According to PBE, TiMn5Sn2 [Amm2] (+3% biaxial strain in the (100) plane, other dimensions held) (remark: doubtful) has a ⟨dNN⟩ of 2.584 Å, a shortest Ti–neighbor distance in the first coordination shell of 2.517 Å and a maximum distance from Ti to its first-shell neighbors of 3.118 Å. At the LDA level, trigonal AlCo₂Pb₂ [P-3m1] (under biaxial strain of +2% in the (0001) plane, other dimensions fixed) shows a ⟨dNN⟩ of 2.520 Å, a shortest Al–neighbor distance in the first coordination shell of 2.430 Å and a maximum distance from Al to its first-shell neighbors of 2.430 Å. According to PBE, a two-dimensional structure of Ga₆SSe₅ has a ⟨dNN⟩ of 2.463 Å, a distance between the outermost atomic planes of 4.886 Å, a unit-cell edge length a of 3.794 Å, a length of lattice vector b of 19.69 Å and a ⟨d⟩ from the Ga site to its 4 NNs of 2.479 Å. At the PBEsol level, Li9P2N [R-3m] (+3% biaxial strain in the (10-10) plane, other dimensions held) shows a ⟨dNN⟩ of 2.217 Å, a shortest Li–neighbor distance in the first coordination shell of 1.941 Å and a maximum distance from Li to its first-shell neighbors of 2.703 Å. According to PBE, a two-dimensional structure of ReSeTe has a ⟨dNN⟩ of 2.587 Å, a distance between the outermost atomic planes of 3.197 Å, a unit-cell edge length a of 3.574 Å and a ⟨d⟩ from the Re site to its 6 NNs of 2.612 Å. At the PBEsol level, a two-dimensional structure of AuGaSSe shows a ⟨dNN⟩ of 2.438 Å, a distance between the outermost atomic planes of 4.595 Å, a unit-cell edge length a of 3.800 Å and a ⟨d⟩ from the Au site to its 4 NNs of 2.466 Å. According to r2SCAN, monoclinic Ge₁₁Si₄Sn [Pm] (under biaxial strain of +2% in the (010) plane, other dimensions fixed) has a ⟨dNN⟩ of 2.450 Å, a shortest Si–neighbor distance in the first coordination shell of 2.355 Å and a maximum distance from Si to its first-shell neighbors of 2.597 Å. According to r2SCAN, orthorhombic O₃PbZr [Amm2] ([010] axis strained by +2%, remaining dimensions unchanged) has a ⟨dNN⟩ of 2.106 Å, a shortest Pb–neighbor distance in the first coordination shell of 2.342 Å and a maximum distance from Pb to its first-shell neighbors of 2.663 Å.